{"compound": "intermediate in the aqueous oxidation of the Ge-H bond of Ge(SiH3)F2-H (a cluster model of SiGe) by H2O2", "system": "3 further explicit waters, etchant at 1 mol/L, multistep oxidation; at this point: adduct", "method": "ωB97M-V/SMD//B3LYP-D4", "Ge-H Wiberg bond order (bond to the leaving group)": 0.91, "IAO-derived charge of the germanium center [e]": 1.06, "IAO charge q(H) of the leaving atom [e]": -0.10, "Wiberg bond order (WBO) of the new germanium–oxygen bond": 0.60}